formula & space group & method & result \\
\hline
Ta$_2$MnAl$_3$ & P6$_3$/mmc & r2SCAN meta-GGA & shear modulus 119 GPa; Young's modulus (Y) 287 GPa \\
Hf$_{12}$TlInGe$_4$C$_6$ & P$\bar{6}$ & r2SCAN meta-GGA & net spin moment 0.00 μB/atom \\
NbMo$_3$Co$_4$Si$_4$ & C2 & r2SCAN meta-GGA & net spin moment 0.31 μB/atom \\
NaCu$_6$O$_8$ & Pmn2$_1$ & r2SCAN meta-GGA & maximum local moment m$_{max}$ 0.47 μB; net magnetization 0.07 T; absolute spin polarisation at the Fermi level 98 % \\